Calculated properties

rubidium mercury fluoride Rb2HgF5 in P4/mmm, tetragonal by HSE12 (remark: without LO-TO splitting) → top zone-centre optical mode 460 1/cm
LuInSe2 in R3m, +0.5% biaxial strain in the (0001) plane by r²SCAN (remark: without LO-TO splitting) → top zone-centre optical mode 167 1/cm
tin lead oxide Sn3Pb5O12 in P1, triclinic, biaxially strained by +1% in the (001) plane, cell otherwise fixed by PBEsol (remark: without LO-TO splitting) → top zone-centre optical mode 590 1/cm
kotulskite (PdTe) in P63/mmc by HISS (remark: without LO-TO splitting) → top zone-centre optical mode 183 1/cm